Simulation summary

Task: estimate the r²SCAN+U result for orthorhombic V₂HfO₆ (Pbcn, orthorhombic).
Answer: cell volume per atom 10.1 Å^3/atom